[PBEsol] alpha-cristobalite SiO₂ (101) surface carrying 4.9 × 10¹⁴ single silanols/cm², band of the Si-O stretch of OH bonded to Si (mixed with the bend of OH bonded to Si; motion of the slab's own bonds; the lower in wavenumber of 2 such; one mode per cell) at the reacting site after the step O-H* + Hf(MeCp)2Me(OMe) → O-Hf(MeCp)Me(OMe)* + MeCpH, 1.6 nm² per periodic cell (remark: not checked against measurements; the product may have lower forms; rough, from few k-points): infrared intensity (per cell, summed over both in-plane directions) = 80 km/mol
[PBEsol] dimerized Si(100) slab (2×1 reconstruction, one terminal H per dimer atom), band of the antisymmetric C-H stretch of CH2 bonded to C and Si (mixed with the antisymmetric C-H stretch of CH2 bonded to two C; one mode per cell) at the reacting site after the step Si-H* + Si(nPr)(OMe)3 → Si-Si(nPr)(OMe)2* + MeOH, 1.2 nm² per periodic cell (remark: not checked against measurements; the product may have lower forms): infrared intensity (per cell, field normal to the surface) = 2.9 km/mol